HSE06 predicts that cubic CoPtPdCu (space group F-43m, #216) has an electronic DOS in a window of about ±0.2 eV centered on the Fermi energy of 0.469 states/eV per atom, a spin polarization ratio near the Fermi energy of -63.21 % and a maximum local spin moment of 2.358 μB.
r2SCAN predicts that SrPtS2O (space group Cmcm) has a mass density of 6.098 g cm⁻³, a mean nearest-neighbour (NN) spacing of 2.386 Å, a lattice parameter a of 6.324 Å, a lattice parameter b of 10.62 Å, a lattice parameter c of 5.883 Å and a mean bond length between the Pt site and its 2 nearest neighbours of 2.048 Å.
rVV10 gives monoclinic ZrHfSe2Te2 (space group P2/m, #10) a frequency of the lowest Γ-point optical mode (negative values denote imaginary frequencies) of 55.25 1/cm.
PBEsol gives hexagonal HfMo6P4 (space group P-6m2, #187) (under an applied pressure of 3 GPa) a volume of 14.3 Å³ per atom.
r2SCAN predicts that Ti2Mn2Ir2GaAl (space group P-4m2) (remark: doubtful) has an isotropic aggregate VP of 4.595 km/s, a transverse elastic wave velocity in the polycrystal of 2.196 km/s and a θD from the mean sound velocity of 302.2 K.
MACE-MPA-0 (machine-learned potential) gives orthorhombic CuSbSe (space group Pmn2_1, #31) a formation energy of -0.09 eV/atom.
HSE06 gives rhombohedral Pb2STe (space group R3m, #160) a theoretical energy band gap of 0.96 eV.
SCAN gives orthorhombic TiBr2I2 (space group Cmmm, #65) a hole effective mass (harmonic mean over directions) of 1.560 m_0.
MACE-MPA-0 (machine-learned potential) gives trigonal Hf5TaVC3 (space group P3m1, #156) a formation energy of -0.40 eV/atom.
LDA (VWN) gives orthorhombic MoCo (space group Pnma, #62) a theoretical energy band gap of 0.00 eV.
MACE-MPA-0+D3(BJ) (machine-learned potential) gives LaBr3 (space group R-3) a Hill shear modulus of 2.09 GPa, a VRH-averaged elastic modulus E of 5.77 GPa, a single-crystal elastic constant C11 of 13.80 GPa, a single-crystal elastic constant C12 of 12.00 GPa, a single-crystal elastic constant C13 of 3.23 GPa and a single-crystal elastic constant C33 of 12.40 GPa.
RS-DDH+SOC gives orthorhombic C2H3P (space group Cmc2_1, #36) a theoretical direct band gap of 6.188 eV.
PET-OMat-S (machine-learned potential) predicts that monoclinic Ru3Al5 (space group C2/m, #12) has a volume of 14.0 Å³ per atom.
r2SCAN predicts that tetragonal Li2MgSiS4 (space group I-4, #82) (-2% (001) biaxial strain) has a volume of 19.9 Å³ per atom.
HSE06 predicts that cubic CoIn4 (space group Im-3m, #229) has a frequency of the lowest Γ-point optical mode (negative values denote imaginary frequencies) of 23.88 1/cm.
PBEsol gives Sc2C (space group P-3m1) (at 8 GPa) a volume of 16.0 Å³ per atom.
PBEsol gives rhombohedral MgSc4Ag2Zn (space group R-3m, #166) a K0 of 78 GPa.
In experiments on MgGeP2 (sphalerite, F-43m), the band gap is 2.0 eV. GW (G0W0 from r2SCAN) predicts that orthorhombic MgGeP2 (space group Fdd2, #43) has a theoretical energy band gap of 2.21 eV.
HSE06 predicts that monoclinic Cu2Sn2Te3 (space group P2_1/c, #14) (under an applied pressure of 4 GPa) has a theoretical energy band gap of 0.00 eV.
TASK predicts that Sn2Ge5Se3Te4 (space group Cm) (+3% biaxial strain in the (100) plane) has a theoretical energy band gap of 0.41 eV.
PBEsol+DMFT gives hexagonal Mo2GaC (space group P-6m2, #187) a maximum dynamically screened moment of a d shell in the paramagnetic state of 0.111 μB, a largest instantaneous d-shell magnetic moment of 1.752 μB and a quasiparticle mass enhancement of 1.129.
PET-MAD-S 1.6 (machine-learned potential) predicts that orthorhombic HfPdSi (space group Pnma, #62) (-1.5% (001) biaxial strain) has a strain-induced change in total energy of 7.128 meV atom⁻¹ and a ⟨σ∥⟩ (tension positive) of -4.870 GPa.
HSE06 predicts that MoN (space group P63/mmc) (+2.4% uniaxial strain along [1-100]) has an electronic DOS in a window of about ±0.2 eV centered on the Fermi energy of 0.289 states/eV per atom, a strain-induced change in total energy of 10.16 meV atom⁻¹ and a uniaxial stress (tension positive) of 13.54 GPa.
LDA predicts that trigonal Pt2AuTe6 (space group P-31m, #162) has a formation energy of -0.33 eV/atom.
PBEsol gives Mn5FePt2Ni8 (space group P-1) (-2% biaxial strain in the (001) plane) a magnetic moment of 1.10 μB per atom.
PET-OMat-S (machine-learned potential) gives tetragonal Sc5Ag4Al (space group P4/mmm, #123) ((100) in-plane biaxial strain of +1.5%, no out-of-plane cell relaxation) a strain-induced change in total energy of 4.396 meV atom⁻¹ and a ⟨σ∥⟩ (tension positive) of 2.259 GPa.
r2SCAN predicts that orthorhombic PtAgCu2 (space group Pmm2, #25) has an electronic DOS in a window of about ±0.2 eV centered on the Fermi energy of 0.346 states/eV per atom.
PBEsol gives tetragonal SrMg2Ir4Si4 (space group I-42m, #121) (under an applied pressure of 7.5 GPa) a theoretical energy band gap of 0.00 eV.
HSE06 gives triclinic BaAg2HfTeS2Se (space group P1, #1) (remark: doubtful: it includes the strain energy of another functional's geometry) a formation energy of -1.12 eV/atom.
r2SCAN+D3(BJ) gives hexagonal MoSTe (space group P6_3mc, #186) a Hill shear modulus of 38.96 GPa, a VRH-averaged elastic modulus E of 94.17 GPa, a single-crystal elastic constant C11 of 177.3 GPa, a single-crystal elastic constant C12 of 41.83 GPa and a single-crystal elastic constant C13 of 13.53 GPa.
HSE06 predicts that rhombohedral Sr2TaZrO6 (space group R-3, #148) (lattice parameters set to Ca2TaZrO6 values) has an electronic DOS in a window of about ±0.2 eV centered on the Fermi energy of 0.179 states/eV per atom.
revTPSS gives cubic Ti6PdPt (space group Pm-3, #200) a volume of 15.6 Å³ per atom.